Calculated properties

| Compound | Symmetry | Case | Functional | Remark | ΔE$_{f}$ without atomic relaxation [eV] | Change in total magnetization [μB] |
|---|---|---|---|---|---|---|
| CrGeTe$_{3}$ (chromium germanium telluride) | R$\bar{3}$, #148 | neutral Cr-site vacancy, under chromium-rich conditions | r2SCAN+rVV10 | ends as Te on Cr's site beside a vacancy of Te | 3.28 | -4 |
| Cu$_{5}$Si$_{2}$S$_{7}$ | Cc, #9 | neutral Cu-site vacancy, Wyckoff 4a, (x, y, z) = (0.21, 0.34, 0.07), Cu-rich chemical potentials | r2SCAN | - | 1.02 | 0.0 |
| LaCoGe$_{2}$ | Cmcm, #63 | neutral Ge-site vacancy, Ge-rich growth conditions, 4c site at fractional coordinates (0, 0.46, 0.25) | r2SCAN | - | 2.05 | 0.2 |
| SnGe$_{3}$O$_{8}$ | Immm, #71 | neutral O-site vacancy, oxygen-rich environment, lattice site 8n at (x, y, z) = (0.27, 0.2, 0) | r2SCAN | - | 4.88 | 0.0 |